Calculated properties

PET-MAD-S 1.6 (machine-learned potential) gives ordered In0.4Ga0.6Sb (Imm2, orthorhombic) (-3.6% uniaxial strain along [100]) an energy relative to the unstrained structure of 8.387 meV per atom and a longitudinal stress in uniaxial tension (+) or compression (−) of -2.426 GPa. DFT-PBEsol predicts that ZnMg2CdO4 (Amm2, orthorhombic) (-1.2% biaxial strain in the (001) plane) has an energy relative to the unstrained structure of 2.247 meV per atom and an average in-plane stress (σxx + σyy)/2 (tensile > 0) of -2.154 GPa. PET-OMAD-S (machine-learned potential) predicts that Ga2In2As3Sb (Cm, monoclinic) (-4.5% biaxial strain in the (001) plane) has an energy relative to the unstrained structure of 30.30 meV per atom and an average in-plane stress (σxx + σyy)/2 (tensile > 0) of -4.140 GPa. MACE-MPA-0 (machine-learned potential) predicts that HgCd3Mg2Te6 (Cm, monoclinic) (+3% biaxial strain in the (100) plane) has an energy relative to the unstrained structure of 6.610 meV per atom and an average in-plane stress (σxx + σyy)/2 (tensile > 0) of 0.980 GPa. PET-MAD-S 1.6 (machine-learned potential) gives ordered Sn0.5Ge0.2Si0.3 (R3m, rhombohedral) (+3% uniaxial strain along [0001]) an energy relative to the unstrained structure of 7.106 meV per atom and a longitudinal stress in uniaxial tension (+) or compression (−) of 2.629 GPa. DFT-PBEsol predicts that chalcopyrite BeSiN2 (I-42d) (-1.2% uniaxial strain along [001]) has an energy relative to the unstrained structure of 1.174 meV per atom and a longitudinal stress in uniaxial tension (+) or compression (−) of -3.545 GPa. SevenNet-0 (machine-learned potential) predicts that GaInO3 (R-3, rhombohedral) (-0.8% uniaxial strain along [0001]) has an energy relative to the unstrained structure of 0.421 meV per atom and a longitudinal stress in uniaxial tension (+) or compression (−) of -1.447 GPa. MS2 predicts that InAl2Ga3N3P3 (P31m, trigonal) (+1.5% biaxial strain in the (11-20) plane) has an energy relative to the unstrained structure of 5.072 meV per atom and an average in-plane stress (σxx + σyy)/2 (tensile > 0) of 3.500 GPa. DFT-PBEsol gives ordered K0.5Na0.5I (R-3m, rhombohedral) (+3% biaxial strain in the (0001) plane, other dimensions held) an energy relative to the unstrained structure of 5.492 meV per atom and an average in-plane stress (σxx + σyy)/2 (tensile > 0) of 0.826 GPa. PET-OMAD-S (machine-learned potential) predicts that W2C (P-31m, trigonal) (+3% biaxial strain in the (0001) plane, other dimensions held) has an energy relative to the unstrained structure of 43.54 meV per atom and an average in-plane stress (σxx + σyy)/2 (tensile > 0) of 17.59 GPa. PBE+D3(BJ) gives NbWMo2Se8 (Imm2) (+0.75% biaxial strain in the (010) plane) an energy relative to the unstrained structure of 1.413 meV per atom and an average in-plane stress (σxx + σyy)/2 (tensile > 0) of 1.592 GPa. PET-MAD-S 1.6 (machine-learned potential) gives CoB (Pnma, orthorhombic) (-0.8% biaxial strain in the (001) plane) an energy relative to the unstrained structure of 1.529 meV per atom and an average in-plane stress (σxx + σyy)/2 (tensile > 0) of -4.093 GPa. PET-OMat-S (machine-learned potential) gives a free-standing 2D crystal of TaHfTe4 (+1% biaxial strain in its plane) an energy relative to the unstrained structure of 1.813 meV per atom and a mean in-plane stress (σxx + σyy)/2 (negative in compression) of 0.674 N/m. PET-OMat-S (machine-learned potential) gives ordered Ge0.25Si0.75 (P-4m2, tetragonal) (-1.5% biaxial strain in the (001) plane) an energy relative to the unstrained structure of 4.608 meV per atom and an average in-plane stress (σxx + σyy)/2 (tensile > 0) of -2.380 GPa. PET-OMat-S (machine-learned potential) gives SnZn2GeN4 (Pc, monoclinic) (-0.5% biaxial strain in the (010) plane) an energy relative to the unstrained structure of 0.588 meV per atom and an average in-plane stress (σxx + σyy)/2 (tensile > 0) of -1.436 GPa. PET-OMAD-S (machine-learned potential) gives SnZnCu2S4 (I-42m, tetragonal) (+0.75% shear strain between [110] and [001]) an energy relative to the unstrained structure of 0.152 meV per atom and a shear stress of 0.317 GPa. MACE-MPA-0 (machine-learned potential) gives Rb4SnO4 (P-1) (+2% uniaxial strain along [100]) an energy relative to the unstrained structure of 0.494 meV per atom and a longitudinal stress in uniaxial tension (+) or compression (−) of 0.258 GPa. rev-vdW-DF2 predicts that 2H-WSSe (+2% biaxial strain in the (0001) plane, other dimensions held) has an energy relative to the unstrained structure of 11.69 meV per atom and an average in-plane stress (σxx + σyy)/2 (tensile > 0) of 4.819 GPa. MACE-MPA-0 (machine-learned potential) gives Ni4Sn3Si (Pm) (+3% biaxial strain in the (010) plane, other dimensions held) an energy relative to the unstrained structure of 16.13 meV per atom and an average in-plane stress (σxx + σyy)/2 (tensile > 0) of 5.029 GPa. rigid-ion Morse (force field) predicts that ordered Mg0.6Zn0.4O (C2/m, monoclinic) (-1.6% biaxial strain in the (001) plane) has an energy relative to the unstrained structure of 5.444 meV per atom and an average in-plane stress (σxx + σyy)/2 (tensile > 0) of -6.044 GPa. MACE-MPA-0 (machine-learned potential) predicts that ordered Ta5Ge1.5Si1.5 (Fmm2, orthorhombic) (+2.4% uniaxial strain along [100]) has an energy relative to the unstrained structure of 8.675 meV per atom and a longitudinal stress in uniaxial tension (+) or compression (−) of 7.025 GPa. PET-OMat-S (machine-learned potential) predicts that Pt2PdNiSi4 (Pm) (+2% biaxial strain in the (001) plane, other dimensions held) has an energy relative to the unstrained structure of 12.36 meV per atom and an average in-plane stress (σxx + σyy)/2 (tensile > 0) of 6.537 GPa. DFT-PBEsol predicts that Y2ZrO5 (C2/c) (+2.25% biaxial strain in the (001) plane, other dimensions held) has an energy relative to the unstrained structure of 15.99 meV per atom and an average in-plane stress (σxx + σyy)/2 (tensile > 0) of 7.909 GPa. DFT-PBEsol predicts that NbAlSr2O6 (P4/mmm, tetragonal) (-1% biaxial strain in the (100) plane) has an energy relative to the unstrained structure of 3.007 meV per atom and an average in-plane stress (σxx + σyy)/2 (tensile > 0) of -3.886 GPa. DFT-PBE gives Al8Cu3Ir (C222, orthorhombic) (+1.5% biaxial strain in the (010) plane) (remark: doubtful) an energy relative to the unstrained structure of 4.246 meV per atom. DFT (LDA) predicts that CuAu-ordered GaAlAs2 (P-4m2) (-1% uniaxial strain along [001]) has an energy relative to the unstrained structure of 0.556 meV per atom and a longitudinal stress in uniaxial tension (+) or compression (−) of -0.764 GPa. DFT-PBEsol gives TlMo3Te3 (P63/m, hexagonal) (-1.6% uniaxial strain along [0001]) an energy relative to the unstrained structure of 3.789 meV per atom and a longitudinal stress in uniaxial tension (+) or compression (−) of -2.978 GPa. GFN1-xTB (tight binding) gives ordered Ge0.75Si0.25 (C2/m, monoclinic) (-3% biaxial strain in the (001) plane) an energy relative to the unstrained structure of 17.73 meV per atom and an average in-plane stress (σxx + σyy)/2 (tensile > 0) of -4.095 GPa. PET-OMat-S (machine-learned potential) gives ordered Cd0.25Zn0.75S (P3m1, trigonal) (+2.4% uniaxial strain along [1-100]) an energy relative to the unstrained structure of 2.885 meV per atom and a longitudinal stress in uniaxial tension (+) or compression (−) of 1.788 GPa. PET-MAD-S 1.6 (machine-learned potential) predicts that TaNb2CN2 (P-6m2) (+4.5% biaxial strain in the (0001) plane) has an energy relative to the unstrained structure of 82.71 meV per atom and an average in-plane stress (σxx + σyy)/2 (tensile > 0) of 24.76 GPa. DFT-PBE gives Hg4GeS6 (Cc, monoclinic) (+0.75% biaxial strain in the (001) plane) an energy relative to the unstrained structure of 0.417 meV per atom and an average in-plane stress (σxx + σyy)/2 (tensile > 0) of 0.441 GPa. DFT-PBE predicts that La3Cs3Si2I4 (Cc, monoclinic) (+1% biaxial strain in the (001) plane) has an energy relative to the unstrained structure of 0.821 meV per atom and an average in-plane stress (σxx + σyy)/2 (tensile > 0) of 0.283 GPa.